Relaxed structures from a DFT study of a regular Ge-Ge bond near the interface of GeO2 on Ge(001)

They can include metastable forms and reference structures, such as a clean host or a free molecule. Learned potentials proposed many of the starting structures, and made any amorphous part.

A reaction's end (ClGe124H7O63), relaxed in r2SCAN:
195
Lattice="11.3532 0 0 0 11.3532 0 0.4811 -0.3806 28.5721" pbc="T T T"
O 4.985 4.825 0.114
H 4.34 9.287 0.057
O 5.798 0.515 0.578
O 3.145 2.807 0.834
O 8.575 8.226 0.783
H 11.143 5.405 1.017
Ge 7.204 1.344 1.298
Ge 2.028 7.423 1.262
Ge 9.759 9.469 1.308
Ge 1.958 1.633 1.468
Ge 4.266 4.014 1.514
Ge 10.169 4.341 1.517
Ge 3.852 9.16 1.481
Ge 7.439 7.105 1.631
Ge 0.19 8.379 2.641
Ge 8.594 11.175 2.65
Ge 2.928 5.623 2.74
Ge 3.044 11.161 2.716
Ge 0.16 2.738 2.759
Ge 5.906 2.766 2.817
Ge 5.724 8.341 2.845
Ge 8.723 5.582 3.003
Ge 10.056 1.248 4.091
Ge 1.509 9.859 4.146
Ge 4.48 1.24 4.154
Ge 1.535 4.187 4.189
Ge 10.201 7.029 4.246
Ge 7.172 9.844 4.165
Ge 7.247 4.153 4.301
Ge 4.385 6.894 4.268
Ge 3.005 2.709 5.524
Ge 8.689 2.675 5.596
Ge 2.947 8.405 5.575
Ge 8.662 8.435 5.555
Ge 0.1 11.237 5.588
Ge 5.799 5.526 5.702
Ge 0.179 5.57 5.675
Ge 5.838 11.238 5.653
Ge 1.558 1.317 6.967
Ge 10.083 4.123 7.025
Ge 7.259 7.006 7.006
Ge 4.384 9.807 7.013
Ge 10.046 9.823 7.031
Ge 7.263 1.295 7.051
Ge 4.378 4.082 7.056
Ge 1.586 6.988 7.063
Ge 2.966 -0.107 8.399
Ge 0.161 2.718 8.432
Ge 8.649 5.557 8.414
Ge 5.826 8.402 8.432
Ge 11.475 8.391 8.437
Ge 5.824 2.694 8.46
Ge 2.987 5.543 8.465
Ge 8.651 11.229 8.472
Ge 7.237 4.152 9.845
Ge 1.561 9.819 9.818
Ge 4.379 1.284 9.859
Ge 10.09 1.297 9.852
Ge 1.557 4.128 9.886
Ge 4.43 6.965 9.855
Ge 10.056 6.96 9.857
Ge 7.217 9.82 9.891
Ge 11.51 -0.135 11.246
Ge 8.666 2.736 11.238
Ge 2.996 8.411 11.223
Ge 5.768 -0.125 11.302
Ge 2.989 2.708 11.301
Ge 5.816 5.536 11.286
Ge 11.476 5.553 11.281
Ge 8.638 8.376 11.286
Ge 7.193 1.367 12.639
Ge 1.59 6.994 12.631
Ge 1.565 1.247 12.69
Ge 4.398 4.139 12.736
Ge 10.074 4.11 12.702
Ge 7.205 6.962 12.709
Ge 4.343 9.806 12.735
Ge 10.11 9.795 12.664
Ge 8.635 -0.091 13.944
Ge 11.541 2.68 14.086
Ge 8.638 5.537 14.091
Ge 2.951 5.591 14.096
Ge 5.734 8.35 14.131
Ge 11.582 8.4 14.091
Ge 2.926 -0.142 14.203
Ge 5.802 2.72 14.176
Ge 7.205 9.881 15.337
Ge 10.023 1.271 15.412
Ge 10.213 6.878 15.405
Ge 1.59 4.122 15.502
Ge 4.397 1.23 15.594
Ge 7.21 4.2 15.587
Ge 4.26 7.011 15.633
Ge 1.595 9.721 15.72
Ge 8.812 8.494 16.482
Ge 8.868 2.9 16.789
H 10.011 9.728 16.787
Ge 11.15 11.004 16.821
Ge 5.91 -0.173 16.891
Ge 3.274 2.998 16.902
Ge 11.309 5.267 16.889
Ge 5.6 5.476 16.962
O 10.033 4.116 17.269
Ge 2.981 8.375 17.317
O 4.561 4.105 17.407
H 6.718 0.891 17.618
O 8.323 7.907 18.03
H 0.491 5.631 18.247
O 8.416 2.182 18.34
O 2.507 2.544 18.436
O 5.955 6.378 18.436
O 11.043 0.207 18.48
O 2.074 7.322 18.474
Ge 4.686 9.762 18.466
O 10.656 7.671 19.037
Cl 8.119 10.543 19.038
O 3.988 -0.181 19.284
O 6.949 4.078 19.648
Ge 9.141 8.582 19.562
O 1.356 9.665 19.558
Ge 0.916 7.962 19.672
O 5.448 8.786 19.728
Ge 8.365 3.048 19.855
Ge 6.39 7.311 19.873
Ge 11.353 10.698 19.997
Ge 2.765 3.095 20.081
O 9.892 3.849 20.072
O 4.032 4.293 20.161
O 7.987 7.659 20.533
O 1.331 3.925 20.611
O 10.176 9.605 20.685
Ge 5.648 4.51 20.762
Ge 4.058 0.31 20.951
O 0.515 0.594 21.067
O 3.086 1.74 21.124
O 8.128 1.995 21.223
O 5.815 6.209 21.155
Ge 11.099 3.866 21.331
O 1.173 7.479 21.337
O 5.715 0.675 21.378
O 3.505 10.346 21.939
Ge 6.636 1.948 22.135
O 5.888 3.529 22.189
O 10.827 5.362 22.15
O 10.831 2.665 22.556
O 5.663 8.487 22.553
Ge 11.416 1.031 22.693
Ge 11.72 6.735 22.711
O 10.188 -0.049 23.242
Ge 4.42 9.563 23.2
O 7.674 6.406 23.65
O 10.407 7.57 23.566
O 3.482 2.909 23.725
Ge 6.084 7.173 23.668
O 1.414 0.984 23.799
O 7.017 1.578 23.781
O 1.662 6.318 23.822
O 4.618 6.166 23.879
H 3.942 3.675 24.089
O 3.205 8.678 24.092
O 5.038 10.86 24.202
Ge 9.204 6.723 24.549
Ge 3.15 6.976 24.488
O 7.947 10.384 24.566
Ge 6.591 0.133 24.653
Ge 2.158 2.301 24.674
Ge 9.555 -0.275 24.862
O 0.999 3.589 24.883
O 10.008 5.254 25.087
O 5.999 8.199 25.114
O 10.429 9.766 25.595
H 9.533 0.994 25.688
Ge 11.215 4.338 25.961
O 8.699 7.608 25.989
O 2.809 1.622 26.15
O 3.06 6.701 26.222
O 6.461 0.676 26.315
O 1.667 10.269 26.433
Ge 7.052 7.982 26.471
O 10.374 3.019 26.774
O 0.47 7.771 26.925
Ge 11.526 9.484 26.891
Ge 2.654 0.18 27.1
O 0.815 5.138 27.207
O 6.356 6.583 27.252
Ge 1.735 6.639 27.392
O 6.87 9.417 27.46
O 4.19 10.769 27.455
Ge 5.933 10.915 27.539
O 8.095 4.331 27.646
Ge 9.346 3.215 28.193
Ge 6.928 5.406 28.415
O 10.818 9.938 28.435
O 8.606 1.636 28.509
O 1.77 0.596 28.554

A reaction's end (ClGe124H7O63), relaxed in r2SCAN:
195
Lattice="11.3532 0 0 0 11.3532 0 0.4811 -0.3806 28.5721" pbc="T T T"
H 4.35 9.29 0.037
O 4.966 4.89 0.077
O 5.785 0.574 0.563
O 8.568 8.23 0.744
O 3.149 2.837 0.793
H 11.131 5.438 0.979
Ge 9.752 9.488 1.237
Ge 7.199 1.369 1.31
Ge 2.022 7.451 1.27
Ge 1.97 1.658 1.437
Ge 4.264 4.05 1.475
Ge 10.174 4.377 1.523
Ge 3.856 9.181 1.463
Ge 7.439 7.123 1.626
Ge 0.181 8.423 2.615
Ge 8.601 11.187 2.62
Ge 0.172 2.761 2.736
Ge 2.931 5.644 2.727
Ge 3.055 11.19 2.693
Ge 5.902 2.81 2.799
Ge 5.725 8.363 2.832
Ge 8.729 5.614 3.002
Ge 4.487 1.27 4.133
Ge 10.065 1.268 4.064
Ge 1.513 9.891 4.124
Ge 7.182 9.86 4.144
Ge 1.542 4.205 4.171
Ge 10.206 7.066 4.227
Ge 7.251 4.181 4.292
Ge 4.388 6.914 4.254
Ge 3.011 2.728 5.505
Ge 8.666 8.455 5.539
Ge 8.697 2.696 5.575
Ge 0.183 5.595 5.647
Ge 2.949 8.428 5.556
Ge 0.107 11.265 5.573
Ge 5.847 11.263 5.627
Ge 5.803 5.552 5.692
Ge 1.574 1.34 6.955
Ge 7.272 1.312 7.028
Ge 4.382 4.101 7.035
Ge 10.094 4.149 7.004
Ge 1.585 7.007 7.039
Ge 7.264 7.029 6.994
Ge 4.392 9.832 6.992
Ge 10.05 9.842 7.005
Ge 2.982 -0.085 8.393
Ge 0.172 2.738 8.413
Ge 5.83 2.71 8.434
Ge 2.983 5.558 8.437
Ge 8.66 5.581 8.399
Ge 5.831 8.428 8.417
Ge 11.482 8.418 8.411
Ge 8.651 11.235 8.448
Ge 10.111 1.286 9.808
Ge 7.248 4.158 9.811
Ge 4.419 6.985 9.816
Ge 10.056 7.005 9.838
Ge 1.568 9.836 9.8
Ge 4.408 1.302 9.858
Ge 1.569 4.144 9.876
Ge 7.214 9.844 9.891
Ge 11.516 -0.13 11.236
Ge 8.679 2.706 11.172
Ge 5.81 5.552 11.222
Ge 11.482 5.595 11.241
Ge 3.004 8.435 11.203
Ge 5.782 -0.103 11.333
Ge 3.005 2.711 11.295
Ge 8.649 8.423 11.291
Ge 10.08 4.096 12.588
Ge 1.583 7.039 12.606
Ge 7.166 6.989 12.642
Ge 1.589 1.228 12.685
Ge 7.277 1.353 12.661
Ge 4.434 4.153 12.702
Ge 10.12 9.842 12.702
Ge 4.322 9.824 12.753
Ge 8.57 5.469 13.914
Ge 11.572 2.728 13.994
Ge 2.973 5.631 14.018
Ge 8.718 -0.042 14.082
Ge 5.856 2.718 14.133
Ge 5.754 8.394 14.116
Ge 11.556 8.402 14.11
Ge 2.866 -0.186 14.283
Ge 10.098 6.766 15.198
Ge 1.642 4.13 15.39
Ge 7.267 9.832 15.393
Ge 4.45 1.227 15.534
Ge 10.152 1.443 15.496
Ge 7.227 4.233 15.546
Ge 4.222 7.06 15.569
Ge 1.41 9.747 15.914
Ge 8.988 8.476 16.418
H 10.272 9.345 16.418
Ge 11.343 5.328 16.669
Ge 3.342 3.022 16.785
Ge 8.95 3.09 16.83
Ge 5.574 5.517 16.842
Ge 5.881 -0.214 16.886
Ge 11.156 -0.004 17.241
O 4.514 4.203 17.418
O 10.172 4.224 17.411
Ge 2.929 8.305 17.374
H 6.638 0.761 17.784
H 0.637 6.038 17.822
Cl 9.011 11.048 17.875
O 8.583 8.001 18.068
O 6.059 6.588 18.17
O 2.576 2.396 18.251
O 8.407 2.436 18.379
Ge 4.639 9.736 18.444
O 2.257 7.156 18.644
O 11.563 0.397 18.953
O 3.864 -0.251 19.267
O 6.741 4.197 19.606
O 10.781 7.042 19.647
Ge 9.316 8.033 19.645
O 1.164 9.35 19.614
O 5.648 8.903 19.654
Ge 6.324 7.287 19.76
Ge 2.563 3.002 19.886
Ge 8.203 3.257 19.895
Ge 1.083 7.628 19.879
O 1.104 3.955 20.049
O 3.825 4.16 20.188
Ge 11.303 10.488 20.168
O 9.576 4.247 20.326
O 9.785 9.591 20.294
O 7.935 7.362 20.489
Ge 5.42 4.557 20.719
Ge 3.861 0.329 20.906
O 5.456 6.288 20.931
O 2.662 1.614 20.963
Ge 11.076 3.828 21.115
O 7.926 2.101 21.173
O 5.454 0.931 21.288
O 1.447 7.222 21.54
O 10.989 2.192 21.656
O 11.659 10.894 21.8
O 3.494 10.299 21.896
Ge 6.454 2.089 22.122
O 5.795 3.712 22.203
O 11.265 4.916 22.448
O 5.699 8.474 22.575
Ge 11.433 0.955 22.787
Ge 0.537 6.482 22.854
Ge 4.427 9.558 23.165
O 10.475 7.364 23.465
O 1.578 1.027 23.668
O 6.849 1.675 23.75
O 3.496 3 23.741
O 7.71 6.439 23.7
Ge 6.143 7.241 23.769
O 10.091 0.853 23.87
O 4.714 6.201 24.008
O 1.744 6.249 24.102
O 3.244 8.671 24.098
O 5.047 10.88 24.125
H 4.015 3.702 24.152
O 7.992 10.511 24.523
Ge 6.577 0.187 24.608
Ge 9.261 6.707 24.577
Ge 3.245 7.004 24.619
Ge 2.196 2.308 24.667
O 0.88 3.446 24.835
Ge 9.507 -0.157 25.169
O 10.005 5.247 25.198
O 6.095 8.32 25.164
O 10.59 9.839 25.411
Ge 11.253 4.302 25.987
O 8.806 7.718 25.955
O 2.837 1.598 26.131
O 6.442 0.704 26.28
H 9.281 0.648 26.424
O 3.184 6.828 26.363
Ge 7.163 8.052 26.506
O 1.742 10.194 26.457
O 10.412 3.016 26.838
O 0.476 7.724 26.848
Ge 11.553 9.444 26.804
Ge 2.685 0.154 27.087
O 0.968 5.092 27.143
O 6.468 6.616 27.209
Ge 1.767 6.652 27.412
O 4.229 10.755 27.427
O 6.981 9.488 27.493
Ge 5.966 10.947 27.528
O 8.086 4.32 27.651
Ge 9.349 3.233 28.223
O 10.761 9.905 28.308
Ge 6.943 5.425 28.408
O 1.793 0.586 28.53
O 8.617 1.65 28.528

A reaction's end (ClGe124H7O63), relaxed in r2SCAN:
195
Lattice="11.3532 0 0 0 11.3532 0 0.4811 -0.3806 28.5721" pbc="T T T"
O 4.988 4.837 0.098
H 4.348 9.258 0.053
O 5.772 0.549 0.619
O 3.159 2.808 0.813
O 8.573 8.208 0.779
H 11.14 5.398 0.996
Ge 7.21 1.352 1.317
Ge 2.023 7.424 1.278
Ge 9.755 9.456 1.301
Ge 1.968 1.632 1.438
Ge 4.275 4.016 1.499
Ge 10.178 4.337 1.527
Ge 3.859 9.148 1.48
Ge 7.448 7.092 1.653
Ge 0.189 8.382 2.648
Ge 8.6 11.168 2.646
Ge 2.935 5.616 2.737
Ge 3.052 11.159 2.698
Ge 0.177 2.728 2.752
Ge 5.914 2.78 2.821
Ge 5.73 8.334 2.851
Ge 8.741 5.577 3.02
Ge 4.49 1.238 4.144
Ge 10.068 1.238 4.085
Ge 1.522 9.858 4.142
Ge 1.549 4.175 4.186
Ge 7.185 9.835 4.164
Ge 7.26 4.149 4.312
Ge 4.393 6.883 4.269
Ge 10.217 7.026 4.257
Ge 3.02 2.7 5.522
Ge 8.704 2.664 5.597
Ge 2.957 8.397 5.573
Ge 8.675 8.431 5.56
Ge 0.111 11.229 5.586
Ge 5.848 11.233 5.646
Ge 5.81 5.521 5.706
Ge 0.197 5.558 5.675
Ge 1.571 1.306 6.959
Ge 10.102 4.112 7.024
Ge 7.273 6.998 7.003
Ge 4.401 9.798 7.007
Ge 10.065 9.815 7.036
Ge 7.278 1.28 7.05
Ge 4.393 4.071 7.057
Ge 1.604 6.974 7.064
Ge 0.181 2.702 8.429
Ge 8.668 5.551 8.406
Ge 5.843 8.392 8.428
Ge 11.494 8.376 8.439
Ge 2.977 11.234 8.389
Ge 5.84 2.68 8.458
Ge 3.005 5.53 8.471
Ge 8.668 11.218 8.48
Ge 4.389 1.267 9.85
Ge 7.262 4.139 9.83
Ge 1.586 9.801 9.815
Ge 10.117 1.285 9.857
Ge 1.577 4.106 9.887
Ge 10.072 6.947 9.86
Ge 4.452 6.956 9.854
Ge 7.238 9.796 9.894
Ge 8.698 2.741 11.231
Ge 3.025 8.402 11.23
Ge 11.531 11.188 11.243
Ge 5.775 -0.149 11.283
Ge 3.008 2.684 11.309
Ge 5.847 5.522 11.271
Ge 11.489 5.525 11.276
Ge 8.663 8.361 11.303
Ge 7.212 1.348 12.58
Ge 1.599 6.975 12.605
Ge 1.586 1.208 12.691
Ge 4.431 4.132 12.721
Ge 10.094 4.105 12.728
Ge 7.231 6.928 12.715
Ge 10.135 9.784 12.684
Ge 4.377 9.792 12.754
Ge 8.633 -0.075 13.918
Ge 11.544 2.624 14.082
Ge 5.856 2.694 14.125
Ge 8.668 5.538 14.138
Ge 2.97 5.583 14.065
Ge 0.255 8.349 14.098
Ge 5.786 8.331 14.136
Ge 2.937 -0.178 14.228
Ge 7.315 9.805 15.33
Ge 10.058 1.2 15.437
Ge 1.623 4.077 15.438
Ge 4.453 1.23 15.545
Ge 10.194 6.908 15.487
Ge 7.268 4.116 15.585
Ge 4.281 6.998 15.606
Ge 1.564 9.708 15.747
Ge 9.188 8.847 16.553
Ge 10.882 10.68 16.748
Ge 5.98 -0.189 16.795
Ge 11.371 5.231 16.833
Ge 8.956 2.861 16.861
Ge 3.331 3.002 16.856
Ge 5.635 5.427 16.86
O 10.129 4.073 17.349
Ge 3.023 8.379 17.316
H 6.834 0.871 17.476
O 4.5 4.197 17.485
H 0.685 5.624 18.124
O 6.359 6.438 18.137
O 8.567 8.519 18.182
O 2.546 2.42 18.336
O 10.709 -0.027 18.416
Ge 4.757 9.793 18.416
O 8.485 2.225 18.484
O 2.251 7.307 18.59
H 8.185 0.578 19.122
O 4.051 -0.197 19.3
O 10.822 7.214 19.374
O 1.202 9.58 19.527
O 6.685 3.998 19.596
O 5.573 8.763 19.617
Ge 6.388 7.222 19.704
Ge 9.34 8.135 19.694
Ge 1.076 7.848 19.791
Cl 7.582 10.962 19.756
Ge 8.208 3.187 19.934
Ge 11.165 10.578 19.924
Ge 2.582 2.983 19.986
O 9.598 4.183 20.231
O 1.061 3.782 20.273
O 3.789 4.212 20.257
O 7.995 7.324 20.448
O 9.99 9.475 20.633
Ge 5.425 4.506 20.736
O 5.546 6.234 20.896
Ge 3.965 0.32 20.957
O 11.627 0.509 20.965
O 2.8 1.615 21.042
O 7.997 2.182 21.342
Ge 10.991 3.926 21.263
O 5.508 0.897 21.513
O 1.355 7.546 21.496
O 3.521 10.292 21.917
Ge 6.498 2.114 22.248
O 11.012 5.37 22.198
O 5.784 3.717 22.257
O 10.762 2.669 22.436
Ge 11.301 1.024 22.597
O 5.724 8.499 22.604
Ge 0.506 6.736 22.814
O 10.062 -0.005 23.213
Ge 4.449 9.572 23.206
O 3.396 2.835 23.617
O 10.512 7.568 23.621
O 1.314 0.941 23.687
O 7.749 6.495 23.702
Ge 6.162 7.256 23.788
O 6.911 1.696 23.873
O 1.768 6.285 23.944
H 3.873 3.586 23.992
O 4.724 6.215 23.982
O 3.255 8.687 24.125
O 5.027 10.893 24.198
Ge 2.09 2.221 24.593
Ge 9.284 6.762 24.615
Ge 3.243 7.002 24.585
O 7.918 10.467 24.612
Ge 6.551 0.201 24.697
O 0.943 3.511 24.847
Ge 9.541 -0.223 24.874
O 10.038 5.264 25.13
O 6.076 8.297 25.207
O 10.462 9.817 25.55
H 9.572 1.041 25.706
O 2.789 1.52 26.034
Ge 11.246 4.315 25.974
O 8.778 7.666 26.044
O 3.132 6.778 26.319
O 6.419 0.708 26.366
O 1.696 10.179 26.467
Ge 7.134 8.034 26.558
O 10.392 3.016 26.801
O 11.801 7.726 26.876
Ge 11.513 9.447 26.867
Ge 2.652 0.138 27.079
O 0.913 5.102 27.17
O 6.426 6.607 27.268
Ge 1.744 6.648 27.413
O 6.939 9.466 27.545
O 4.192 10.752 27.471
Ge 5.932 10.927 27.588
O 8.104 4.323 27.651
Ge 9.35 3.208 28.212
Ge 6.946 5.4 28.432
O 10.802 9.902 28.407
O 1.771 0.629 28.509
O 8.605 1.628 28.513

A reaction's end (ClGe124H7O63), relaxed in r2SCAN:
195
Lattice="11.3532 0 0 0 11.3532 0 0.4811 -0.3806 28.5721" pbc="T T T"
H 4.311 9.305 0.049
O 4.948 4.908 0.103
O 5.776 0.585 0.579
O 3.139 2.851 0.812
O 8.561 8.242 0.772
H 11.114 5.447 0.99
Ge 7.198 1.374 1.315
Ge 2.01 7.447 1.301
Ge 9.745 9.488 1.294
Ge 1.959 1.667 1.443
Ge 4.255 4.059 1.498
Ge 10.157 4.384 1.53
Ge 3.836 9.185 1.479
Ge 7.428 7.13 1.641
Ge 8.584 11.195 2.648
Ge 0.158 2.77 2.744
Ge 0.171 8.417 2.651
Ge 3.035 11.197 2.705
Ge 5.897 2.814 2.808
Ge 2.921 5.648 2.755
Ge 5.71 8.371 2.843
Ge 8.716 5.621 3.017
Ge 4.469 1.282 4.142
Ge 10.047 1.282 4.079
Ge 1.497 9.901 4.142
Ge 1.522 4.213 4.19
Ge 7.159 9.871 4.165
Ge 7.234 4.19 4.303
Ge 4.375 6.928 4.272
Ge 10.187 7.071 4.255
Ge 2.994 2.739 5.521
Ge 8.678 2.708 5.589
Ge 2.932 8.441 5.571
Ge 8.645 8.469 5.561
Ge 5.822 11.277 5.643
Ge 11.442 11.276 5.583
Ge 0.163 5.603 5.669
Ge 5.789 5.562 5.704
Ge 7.248 1.329 7.041
Ge 1.548 1.351 6.963
Ge 4.365 4.117 7.05
Ge 10.07 4.161 7.02
Ge 7.245 7.038 7.009
Ge 4.369 9.846 7.005
Ge 10.033 9.863 7.024
Ge 1.566 7.023 7.055
Ge 2.95 -0.073 8.399
Ge 0.15 2.753 8.421
Ge 8.637 5.592 8.416
Ge 5.809 8.439 8.422
Ge 11.457 8.431 8.43
Ge 8.635 -0.09 8.462
Ge 5.811 2.729 8.452
Ge 2.964 5.574 8.451
Ge 10.072 1.338 9.832
Ge 7.22 4.184 9.841
Ge 4.394 7.009 9.829
Ge 1.534 9.861 9.817
Ge 4.371 1.318 9.853
Ge 1.545 4.155 9.88
Ge 10.037 7.006 9.854
Ge 7.204 9.852 9.881
Ge 11.475 -0.09 11.238
Ge 8.657 2.765 11.23
Ge 5.776 5.579 11.247
Ge 2.97 8.45 11.214
Ge 5.762 -0.093 11.291
Ge 2.978 2.73 11.301
Ge 11.463 5.589 11.259
Ge 8.621 8.423 11.294
Ge 7.206 1.373 12.635
Ge 1.565 7.028 12.613
Ge 1.542 1.269 12.689
Ge 4.395 4.173 12.716
Ge 10.062 4.155 12.678
Ge 7.149 6.999 12.671
Ge 4.325 9.849 12.719
Ge 10.091 9.852 12.68
Ge 8.621 -0.06 14.015
Ge 8.584 5.576 14.022
Ge 5.814 2.739 14.133
Ge 11.544 2.744 14.068
Ge 2.933 5.623 14.061
Ge 5.709 8.4 14.118
Ge 11.535 8.413 14.071
Ge 2.901 -0.134 14.207
Ge 9.988 7.04 15.336
Ge 10.048 1.363 15.428
Ge 7.114 9.93 15.4
Ge 4.352 1.318 15.541
Ge 1.541 4.226 15.498
Ge 7.233 4.2 15.548
Ge 4.237 7.034 15.596
Ge 1.592 9.668 15.731
H 10.039 9.874 16.502
Ge 11.203 5.465 16.729
Ge 8.787 8.725 16.73
Ge 8.939 3.01 16.833
Ge 3.283 3.112 16.846
Ge 11.201 11.055 16.771
Ge 5.803 -0.071 16.912
Ge 5.63 5.512 16.853
O 10.091 4.229 17.357
Ge 2.962 8.283 17.39
O 4.511 4.26 17.462
H 6.579 0.99 17.683
H 0.462 6.031 17.981
O 9.471 7.751 18.047
O 6.33 6.583 18.118
O 2.648 2.397 18.339
O 8.527 2.273 18.389
O 11.016 0.074 18.48
Ge 4.621 9.774 18.463
Cl 8.029 10.201 18.552
O 2.298 7.129 18.67
O 3.8 11.072 19.342
O 1.18 9.323 19.446
O 6.754 4.029 19.549
Ge 6.345 7.278 19.742
O 5.444 8.778 19.691
Ge 9.477 7.991 19.783
Ge 8.255 3.146 19.873
Ge 11.293 10.466 19.923
Ge 2.632 3.013 19.972
Ge 1.181 7.642 19.959
O 10.903 6.956 20.072
O 1.073 3.772 20.164
O 3.822 4.264 20.215
O 9.586 4.187 20.326
O 7.964 7.425 20.424
O 9.989 9.493 20.562
Ge 5.479 4.479 20.69
O 5.599 6.204 20.919
Ge 3.913 0.295 20.977
O 0.63 0.179 21.078
O 2.894 1.708 21.102
O 7.994 1.996 21.154
Ge 11.05 3.865 21.234
O 5.567 0.74 21.334
O 1.627 7.41 21.648
O 3.467 10.307 21.992
Ge 6.528 1.975 22.104
O 10.787 2.458 22.211
O 5.814 3.579 22.151
O 11.281 5.109 22.401
Ge 11.449 0.899 22.57
O 5.695 8.463 22.593
Ge 0.604 6.624 22.871
O 10.18 -0.099 23.186
Ge 4.446 9.554 23.223
O 10.533 7.466 23.54
O 1.415 0.933 23.711
O 6.966 1.612 23.739
O 3.421 2.911 23.682
O 7.76 6.486 23.69
Ge 6.172 7.246 23.79
O 4.746 6.201 24.044
H 3.928 3.611 24.11
O 1.77 6.282 24.141
O 3.286 8.681 24.193
O 5.077 10.884 24.167
Ge 6.617 0.165 24.645
Ge 2.117 2.245 24.624
Ge 9.302 6.746 24.595
O 7.988 10.434 24.58
Ge 3.281 7.003 24.674
Ge 9.616 -0.261 24.834
O 0.874 3.449 24.837
O 10.023 5.262 25.184
O 6.116 8.324 25.183
O 10.513 9.777 25.54
H 9.648 1.018 25.646
Ge 11.258 4.314 25.987
O 8.808 7.68 26.012
O 2.799 1.562 26.082
O 6.489 0.705 26.306
O 3.198 6.816 26.417
Ge 7.17 8.054 26.536
O 1.722 10.186 26.48
O 10.397 3.033 26.834
O 0.472 7.724 26.93
Ge 11.544 9.445 26.882
Ge 2.677 0.15 27.086
O 0.969 5.087 27.156
O 6.452 6.624 27.232
Ge 1.769 6.642 27.448
O 4.233 10.774 27.42
O 6.961 9.478 27.534
Ge 5.971 10.952 27.544
O 8.061 4.309 27.667
Ge 9.338 3.23 28.225
Ge 6.931 5.43 28.423
O 10.8 9.926 28.4
O 1.794 0.61 28.526
O 8.626 1.638 28.532
